Calculated properties

## InAg<sub>2</sub>Sc<sub>8</sub> (C2/m)
r2SCAN results
interstitial electron count per f.u.: 0.28

## In<sub>2</sub>SeS<sub>2</sub> (I4<sub>1</sub>md)
r2SCAN+rVV10 results
in-plane electron effective mass m*<sub>ab</sub>: 0.28 mₑ
conduction-band effective mass along c: 0.29 mₑ

## BeLiBr<sub>3</sub> (P2<sub>1</sub>/m)
r2SCAN+rVV10 results
in-plane electron effective mass: 0.40 mₑ
electron DOS effective mass: 0.66 mₑ
effective conduction band density of states (300 K): 1.3e+19 cm⁻³
gap to the next-higher conduction band: 0.01 eV
m<sub>h</sub>*: 1.5 mₑ
in-plane hole effective mass m*<sub>h</sub>,∥: 1.0 mₑ

## Fe<sub>9</sub>Nb<sub>2</sub>Zr (R-3m)
r2SCAN results
net magnetization: 1.32 T
DOS spin polarization at E<sub>F</sub>: 18 %

## CrNiFr<sub>2</sub>S<sub>4</sub> (P-1)
r2SCAN+rVV10 results
volume: 29.6 A^3/atom

## Sn<sub>3</sub>AlAg<sub>12</sub> (P4/mmm)
r2SCAN results
mean Bader effective charge Q<sub>B</sub> of Ag: -0.15 e
mean Bader effective charge Q<sub>B</sub> of Al: 0.99 e
mean Bader effective charge Q<sub>B</sub> of Sn: 0.25 e

## V<sub>2</sub>MnNiO<sub>7</sub> (C2)
r2SCAN+U results
E_above_hull: 24 meV/atom
density ρ: 4.05 g cm⁻³

## RuSr<sub>2</sub>BaO<sub>5</sub> (Immm)
r2SCAN results
incompressibility: 118 GPa

## InScSr<sub>2</sub>S<sub>5</sub> (Cmc2<sub>1</sub>)
r2SCAN results
modulus of hydrostatic compression: 45.0 GPa

## kravtsovite (Ag<sub>2</sub>PdS)
r2SCAN results
mean Bader effective charge Q<sub>B</sub> of Pd: -0.03 e
mean Bader effective charge Q<sub>B</sub> of Ag: 0.32 e
mean Bader effective charge Q<sub>B</sub> of S: -0.61 e

## AlPt<sub>2</sub>MgCa (I-4m2)
r2SCAN results
ρλ product along the least favorable axis: 14.2 ×10⁻¹⁶ Ω m²

## In<sub>3</sub>Cu<sub>2</sub>Zr<sub>3</sub> (P-62m)
r2SCAN results
elastic tensor component C<sub>11</sub>: 176 GPa
elastic tensor component C<sub>12</sub>: 68.0 GPa
elastic tensor component C<sub>13</sub>: 94.0 GPa
elastic tensor component C<sub>33</sub>: 124 GPa
elastic tensor component C<sub>44</sub>: 75.6 GPa

## ZrMn2C2 (P-3m1)
r2SCAN results
size of the Mn NMR quadrupolar coupling C<sub>Q</sub>: 24.1 MHz
highest NQR transition frequency for Mn: 7.23 MHz
electric field gradient V<sub>zz</sub> at C: 0.63 ×10²¹ V/m²
η of the EFG at C: 0.00

## Ca3Rh2H12 (P-3m1)
r2SCAN results
E_above_hull: 0.0 meV/atom
E<sub>coh</sub>: 3.24 eV atom⁻¹
density ρ: 3.30 g cm⁻³

## U<sub>2</sub>O<sub>5</sub> (diuranium pentoxide) (C2/c)
r2SCAN+U shifted to the HSE06 gap results
long-wavelength refractive index: 2.06
electronic dielectric constant: 4.23
real part of the complex refractive index at 589 nm: 2.11
zero-frequency electronic birefringence Δn(0): 0.122
birefringence at 589 nm: 0.126
Abbe number (ν<sub>d</sub>): 29

## TbTmS2Br2 (Pmm2)
r2SCAN+rVV10 results
heat of formation: -2.30 eV atom⁻¹